DFT results

Within HISS, a (001) film of Y6Ru5Ag (about 7 Å thick ({110} on the underlying cubic axes), with Fe for the outermost Ru) is found to have a net magnetic moment of 0.69 μB/atom. Within SevenNet-l3i5 (machine-learned potential), Rh substituting for Nb in C15 NbCo2 (space group Fd-3m) (1 in 8) is found to have a substitution energy of -0.37 eV. Within DFT-r2SCAN, a neutral Al-on-Mn antisite (next to 4 Fe and 4 Mn) in Mn2FeAl (space group F-43m) (32-atom cell) (remark: doubtful: a reported test of magnetic order or of stability may not show what is said of it) is found to have a net spin moment of the cell of 69.02 μB and a largest spin moment on one atom of 3.565 μB. an ordered Hf$_{0.6}$Ti$_{0.4}$N(001) slab (space group I4/mmm) (thickness t = 11.0 Å) was studied in DFT-PBEsol, where its density of states within about 0.2 eV of the Fermi level equals 0.433 states/eV per atom. Within DFT (LDA), a slab model of the (010) surface of AuPdCa$_{2}$ (~9 Å thick, indexed on the ordered crystal's axes, outermost Au replaced by Zn) is found to have a density of states within about 0.2 eV of the Fermi level of 0.518 states/eV per atom. A neutral gallium-on-arsenic antisite defect (site 4 of 4) in Ga$_{3}$B$_{5}$N$_{4}$As$_{4}$ (space group Cm) (simulation box of 32 atoms) was studied in r²SCAN+rVV10, where its density of states within about 0.4 eV of the Fermi level equals 0.054 states/eV per atom. Within DFT-PBEsol, a Mo$_{3}$GeSi$_{5}$(110) slab (space group Imm2) (thickness t = 12.2 Å) is found to have a surface energy of 2.67 J/m2. RhIrMo$_{4}$Nb$_{2}$ (space group Pm) was studied in DFT-r2SCAN, where its density of states within about 0.4 eV of the Fermi level equals 1.001 states/eV per atom and its energy of mixing from NbMo2Ir and NbMo2Rh in the Ama2 structure equals -1.731 meV/atom. Within DFT (LDA), a nanosheet of ScOCl (space group Pmmn) (2-layer slab) is found to have an ionization energy of 8.46 eV. Within r²SCAN+SOC, a Zn$_{2}$ZrY(110) slab (space group P4/mmm) (thickness t = 9.6 Å) is found to have a density of states within about 0.2 eV of the Fermi level of 0.859 states/eV per atom. Within r²SCAN+SOC, Pt4Zn3Au (space group Fmm2) is found to have a density of states within about 0.4 eV of the Fermi level of 0.393 states/eV per atom and an energy of mixing from PtZn and PtAu in the Pmmn structure of 4.588 meV/atom. Within DFT-PBEsol, a FeSb$_{2}$(010) slab (space group Pnnm) (thickness t = 6.4 Å) is found to have a mean distance to the nearest neighbour of 2.463 Å, a distance between the film's outermost nuclei of 5.186 Å and a shortest distance between two atoms of 2.435 Å. Within DFT-HSE06, ordered In$_{0.75}$Al$_{0.25}$As (space group P3m1) is found to have a formation energy of -0.40 eV/atom. The (100) surface of La3Fe2B2N3 (space group I4/mmm) (7.3 Å film) was studied in DFT-r2SCAN, where its work function equals 2.61 eV. Within DFT-r2SCAN, Sn$_{2}$Pb$_{3}$Cd$_{5}$Se$_{4}$Te$_{6}$ (space group C2) is found to have a density of 7.099 g/cm³, a mean distance to the nearest neighbour of 2.911 Å, a lattice constant a of 7.566 Å, a lattice constant b of 21.59 Å, a lattice constant c of 7.589 Å and a β of the conventional cell of 109.2 °. an In$_{2}$Ti$_{2}$N(10$\bar{1}$1) slab (space group R$\bar{3}$m) (thickness t = 10.8 Å) was studied in vdW-DF2, where its density of states within about 0.2 eV of the Fermi level equals 0.735 states/eV per atom. Gold substituting for palladium (site 2 of 2) in Pd$_{2}$P$_{2}$O$_{7}$ (space group C2/c) (sublattice concentration 1/8) was studied in DFT-PBEsol, where its substitution energy equals 1.12 eV. Within GFN1-xTB (tight binding), Nb12SeS3 (space group Fm-3) is found to have a volume of 19.3 Å³/atom. a L10 HgPt(110) slab (thickness t = 16.8 Å) was studied in DFT-r2SCAN, where its mean distance to the nearest neighbour equals 2.840 Å, its distance between the film's outermost nuclei equals 15.39 Å and its shortest distance between two atoms equals 2.732 Å. an AgRaSF(100) slab (space group P4/nmm) (thickness t = 6.4 Å) was studied in DFT-r2SCAN, where its electron affinity equals 1.91 eV. In$_{4}$Al$_{8}$Fe$_{9}$ (space group P1) was studied in PET-OMat-S (machine-learned potential), where its shear modulus (Hill average) equals 58.88 GPa, its Young's modulus (Hill average) equals 150.5 GPa, its highest zone-centre vibration of the computed cell equals 398.6 cm⁻¹, its energy of mixing from Fe3Al4 and Fe3In4 in the C2/m structure equals 40.61 meV/atom, its Poisson's ratio (Hill average) equals 0.278 and its longitudinal speed of sound in a polycrystal equals 5.537 km/s. Mg5BeNiO8 (space group Immm) was studied in HSE12, where its hole mass (harmonic mean over directions) equals 1.347 m_e, its shear modulus (Hill average) equals 106.3 GPa, its Young's modulus (Hill average) equals 262.5 GPa, its highest zone-centre vibration of the computed cell equals 662.6 cm⁻¹, its Poisson's ratio (Hill average) equals 0.235 and its longitudinal speed of sound in a polycrystal equals 8.885 km/s. TaTiMg (space group P4/nmm) was studied in DFT-r2SCAN, where its lattice constant a equals 3.284 Å, its lattice constant c equals 10.69 Å, its density equals 7.293 g/cm³, its mean distance to the nearest neighbour equals 2.878 Å and its shortest distance between two atoms equals 2.789 Å. Within DFT-PBEsol, Y5Ge3 (space group P63/mcm) is found to have a density of states within about 0.4 eV of the Fermi level of 0.638 states/eV per atom. Within DFT-HSE06, a VNb$_{2}$C$_{2}$(001) slab (space group C2/m) (thickness t = 5.5 Å) is found to have a density of states within about 0.2 eV of the Fermi level of 0.486 states/eV per atom. Within DFT-PBEsol, a slab model of the (11$\bar{2}$0) surface of Al$_{3}$GaP$_{3}$As (~10 Å thick, indexed on the ordered crystal's axes, outermost As replaced by Sb) is found to have a mean distance to the nearest neighbour of 2.356 Å, a height between the outermost atoms of 9.011 Å and a distance from a replaced site to the nearest atom of the rest of the film of 2.589 Å. Within PET-OMat-S (machine-learned potential), Au$_{3}$PdLu (space group Cm) is found to have a transverse speed of sound in a polycrystal of 1.588 km/s and an elastic Debye temperature of 201.5 K. Within mBEEF, Lu$_{2}$SiO$_{5}$ (space group P2$_{1}$/c) (remark: doubtful: it includes the strain energy of another functional's geometry) is found to have a formation energy of -3.60 eV/atom. a GaSrSiH(11$\bar{2}$0) slab (space group P3m1) (thickness t = 8.3 Å) was studied in DFT-HSE06, where its electron affinity equals 3.19 eV. Within DFT-PBEsol, a neutral strontium-site vacancy in Fe$_{2}$SrP$_{4}$ (space group I4/mmm) (simulation box of 28 atoms) is found to have a density of states within about 0.4 eV of the Fermi level of 0.564 states/eV per atom. Fluorine substituting for oxygen in anti-ThCr2Si2-type BiLa$_{2}$O$_{2}$ (sublattice concentration 1/10) was studied in AM05, where its density of states within about 0.4 eV of the Fermi level equals 0.174 states/eV per atom. A neutral Ge vacancy (next to 4 Sn) in Sn2SiGe3 (space group I-4m2) (30-atom cell, from the pure elements) was studied in PET-MAD-S 1.6 (machine-learned potential), where its formation energy equals 1.33 eV.